Simulation summary

When InGa2TeSSe (Cm) is calculated with r2SCAN+rVV10+SOC, the ΔE_mix vs. Cm InGa2Te2Se and Cm InGa2S2Se is 10.52 meV atom⁻¹.